Calculated properties

formula  system  theory  remark  result
clean RuAl(110)  Cl atom (bonded to Al and 2 Ru of the surface) of reacted SiH3Cl (split into SiH (on Ru), 2 × H (on Ru) and Cl (on Al and Ru)), surface coverage 1.00 nm⁻²  PBEsol ΔSCF on r²SCAN+rVV10 geometries  its lab check passed, but had no case like this; other products may be lower  core-level Cl 2p3/2 binding energy (from the Fermi level, calibrated to one measured line) 198.98 eV
clean GaN(10-10)  Cl atom (bonded to Ga of the surface) of reacted BCl3 (split into BCl2 (on N) and Cl (on Ga)), surface coverage 1.01 nm⁻²  HSE06 ΔSCF on r²SCAN+rVV10 geometries  its lab check passed, but had no case like this; other products may be lower  core-level Cl 2p3/2 binding energy (from the vacuum level of the adsorbate-free surface, calibrated to one measured line) 202.80 eV